Simulation summary

When gaseous SbH2(OtBu) (name: (tert-butoxo)dihydridoantimony) is calculated with G0W0@ωB97X-D3(BJ)//ωB97X-D3(BJ) (remark: not checked against measurements), the binding energy of occupied level 2, counted from the highest, with levels of like energy grouped is 10.1 eV, the binding energy of occupied level 3, counted from the highest, with levels of like energy grouped is 10.6 eV, the binding energy of occupied level 4, counted from the highest, with levels of like energy grouped is 12.1 eV, the binding energy of occupied level 5, counted from the highest, with levels of like energy grouped is 12.5 eV, the binding energy of occupied level 6, counted from the highest, with levels of like energy grouped is 12.6 eV and the binding energy of occupied level 7, counted from the highest, with levels of like energy grouped is 13.2 eV.

When gaseous Ga(NH2) (name: amidogallium) is calculated with G0W0@ωB97X-D3(BJ)//ωB97X-D3(BJ) (remark: not checked against measurements), the binding energy of occupied level 2, counted from the highest, with levels of like energy grouped is 9.4 eV, the binding energy of occupied level 3, counted from the highest, with levels of like energy grouped is 14.5 eV, the binding energy of occupied level 4, counted from the highest, with levels of like energy grouped is 15.9 eV, the binding energy of occupied level 5, counted from the highest, with levels of like energy grouped is 25.1 eV, the binding energy of occupied level 6, counted from the highest, with levels of like energy grouped is 25.8 eV and the binding energy of occupied level 7, counted from the highest, with levels of like energy grouped is 26.2 eV.

When gaseous InMe2(OtBu) (name: (tert-butoxo)dimethylindium) is calculated with G0W0@ωB97X-D3(BJ)//ωB97X-D3(BJ) (remark: not checked against measurements), the binding energy of occupied level 2, counted from the highest, with levels of like energy grouped is 9.8 eV, the binding energy of occupied level 3, counted from the highest, with levels of like energy grouped is 11.7 eV, the binding energy of occupied level 4, counted from the highest, with levels of like energy grouped is 12.0 eV, the binding energy of occupied level 5, counted from the highest, with levels of like energy grouped is 12.9 eV, the binding energy of occupied level 6, counted from the highest, with levels of like energy grouped is 13.2 eV and the binding energy of occupied level 7, counted from the highest, with levels of like energy grouped is 13.8 eV.

When gaseous InCl2(NHtBu) (name: (tert-butylamido)dichloroindium) is calculated with G0W0@ωB97X-D3(BJ)//ωB97X-D3(BJ) (remark: not checked against measurements), the binding energy of occupied level 2, counted from the highest, with levels of like energy grouped is 11.2 eV, the binding energy of occupied level 3, counted from the highest, with levels of like energy grouped is 11.5 eV, the binding energy of occupied level 4, counted from the highest, with levels of like energy grouped is 11.9 eV, the binding energy of occupied level 5, counted from the highest, with levels of like energy grouped is 12.2 eV, the binding energy of occupied level 6, counted from the highest, with levels of like energy grouped is 12.5 eV and the binding energy of occupied level 7, counted from the highest, with levels of like energy grouped is 12.8 eV.

When gaseous InMe3(PMe3) (name: trimethyl(trimethylphosphine)indium) is calculated with G0W0@ωB97X-D3(BJ)//ωB97X-D3(BJ) (remark: not checked against measurements), the binding energy of occupied level 2, counted from the highest, with levels of like energy grouped is 9.1 eV, the binding energy of occupied level 3, counted from the highest, with levels of like energy grouped is 12.7 eV, the binding energy of occupied level 4, counted from the highest, with levels of like energy grouped is 12.8 eV, the binding energy of occupied level 5, counted from the highest, with levels of like energy grouped is 13.0 eV, the binding energy of occupied level 6, counted from the highest, with levels of like energy grouped is 14.4 eV and the binding energy of occupied level 7, counted from the highest, with levels of like energy grouped is 14.9 eV.

When gaseous SbCl3(NH3) (name: amminetrichloroantimony) is calculated with G0W0@ωB97X-D3(BJ)//ωB97X-D3(BJ) (remark: not checked against measurements), the binding energy of occupied level 2, counted from the highest, with levels of like energy grouped is 11.0 eV, the binding energy of occupied level 3, counted from the highest, with levels of like energy grouped is 11.5 eV, the binding energy of occupied level 4, counted from the highest, with levels of like energy grouped is 11.6 eV, the binding energy of occupied level 5, counted from the highest, with levels of like energy grouped is 11.9 eV, the binding energy of occupied level 6, counted from the highest, with levels of like energy grouped is 12.9 eV and the binding energy of occupied level 7, counted from the highest, with levels of like energy grouped is 13.6 eV.

We ran G0W0@ωB97X-D3(BJ)//ωB97X-D3(BJ) on gaseous Al2Cl6 (name: aluminium trichloride dimer) (remark: not checked against measurements) and found that its binding energy of occupied level 2, counted from the highest, with levels of like energy grouped is 12.5 eV, its binding energy of occupied level 3, counted from the highest, with levels of like energy grouped is 12.8 eV, its binding energy of occupied level 4, counted from the highest, with levels of like energy grouped is 13.3 eV, its binding energy of occupied level 5, counted from the highest, with levels of like energy grouped is 14.0 eV, its binding energy of occupied level 6, counted from the highest, with levels of like energy grouped is 14.8 eV and its binding energy of occupied level 7, counted from the highest, with levels of like energy grouped is 15.5 eV.

We ran G0W0@ωB97X-D3(BJ)//ωB97X-D3(BJ) on gaseous PbO (name: lead monoxide) (remark: not checked against measurements) and found that its binding energy of occupied level 2, counted from the highest, with levels of like energy grouped is 15.4 eV and its binding energy of occupied level 3, counted from the highest, with levels of like energy grouped is 25.7 eV.

We ran G0W0@ωB97X-D3(BJ)//ωB97X-D3(BJ) on gaseous SnO(OH)2 (name: dihydroxooxotin) (remark: not checked against measurements) and found that its binding energy of occupied level 2, counted from the highest, with levels of like energy grouped is 12.1 eV, its binding energy of occupied level 3, counted from the highest, with levels of like energy grouped is 12.7 eV, its binding energy of occupied level 4, counted from the highest, with levels of like energy grouped is 13.4 eV, its binding energy of occupied level 5, counted from the highest, with levels of like energy grouped is 13.5 eV, its binding energy of occupied level 6, counted from the highest, with levels of like energy grouped is 14.7 eV and its binding energy of occupied level 7, counted from the highest, with levels of like energy grouped is 17.5 eV.

When gaseous Mg(OMe)2 (name: dimethoxomagnesium) is calculated with G0W0@ωB97X-D3(BJ)//ωB97X-D3(BJ) (remark: not checked against measurements), the binding energy of occupied level 2, counted from the highest, with levels of like energy grouped is 14.7 eV, the binding energy of occupied level 3, counted from the highest, with levels of like energy grouped is 14.9 eV, the binding energy of occupied level 4, counted from the highest, with levels of like energy grouped is 15.2 eV, the binding energy of occupied level 5, counted from the highest, with levels of like energy grouped is 21.5 eV and the binding energy of occupied level 6, counted from the highest, with levels of like energy grouped is 29.6 eV.

We ran G0W0@ωB97X-D3(BJ)//ωB97X-D3(BJ) on gaseous InF3(SMe2) (name: (dimethyl sulfide)trifluoroindium) (remark: not checked against measurements) and found that its binding energy of occupied level 2, counted from the highest, with levels of like energy grouped is 13.0 eV, its binding energy of occupied level 3, counted from the highest, with levels of like energy grouped is 13.2 eV, its binding energy of occupied level 4, counted from the highest, with levels of like energy grouped is 13.3 eV, its binding energy of occupied level 5, counted from the highest, with levels of like energy grouped is 13.8 eV, its binding energy of occupied level 6, counted from the highest, with levels of like energy grouped is 14.1 eV and its binding energy of occupied level 7, counted from the highest, with levels of like energy grouped is 14.5 eV.

We ran G0W0@ωB97X-D3(BJ)//ωB97X-D3(BJ) on gaseous GaCl(PH3) (name: chloro(phosphine)gallium) (remark: not checked against measurements) and found that its binding energy of occupied level 2, counted from the highest, with levels of like energy grouped is 10.5 eV, its binding energy of occupied level 3, counted from the highest, with levels of like energy grouped is 11.0 eV, its binding energy of occupied level 4, counted from the highest, with levels of like energy grouped is 11.4 eV, its binding energy of occupied level 5, counted from the highest, with levels of like energy grouped is 13.9 eV, its binding energy of occupied level 6, counted from the highest, with levels of like energy grouped is 14.1 eV and its binding energy of occupied level 7, counted from the highest, with levels of like energy grouped is 14.2 eV.